{"formula": "Mg2LuZn4", "sg": "I4/mmm, no. 139", "xc": "PBEsol", "density of states within about 0.2 eV of the Fermi level [states/eV per atom]": 0.326}
{"formula": "CaB2HfO6", "sg": "R-3c", "xc": "r²SCAN+D3(BJ)", "hole mass (harmonic mean over directions) [m_e]": 2.106}
{"formula": "Rb4I3BrF4", "sg": "Amm2", "xc": "HISS", "bulk modulus [GPa]": 17}
{"formula": "Heusler YAu2In", "sg": "Fm-3m, no. 225", "xc": "LDA", "remark": "without LO-TO splitting", "highest zone-center phonon frequency [cm⁻¹]": 158}
{"formula": "BaY", "sg": "Cmmm, no. 65", "xc": "r²SCAN", "density of states within about 0.2 eV of the Fermi level [states/eV per atom]": 1.753, "mean Fermi velocity [10⁵ m/s]": 2.257, "Drude plasma energy (mean over directions) [eV]": 2.853, "resistivity times mean free path, ρλ (mean over directions) [10⁻¹⁶ Ω m²]": 19.87}
{"formula": "MgBeZn2Te4", "sg": "R3m, no. 160", "case": "ε_biax = -2.4% in the (10-10) plane, all other strains zero", "xc": "MACE-MPA-0 (machine-learned potential)", "energy relative to the unstrained cell [meV/atom]": 12.65, "mean in-plane stress, positive in tension [GPa]": -3.040}
{"formula": "Sn2Si3C4Ge", "sg": "R3m, no. 160", "xc": "PET-OMAD-S (machine-learned potential)", "remark": "without LO-TO splitting", "highest zone-center phonon frequency [cm⁻¹]": 810}
{"formula": "ScAl3N4", "sg": "Pm, no. 6", "case": "under biaxial strain of +2% in the (100) plane", "xc": "HSE06", "calculated smallest direct gap [eV]": 4.600}